DFT results

Q: What does r2SCAN meta-GGA give for TaBO4 (space group I41/amd) (gap: HSE06, wavelength: 589, thickness: 500)?
A: The computed Kane energy of the transition across the least direct gap is 0.09 eV.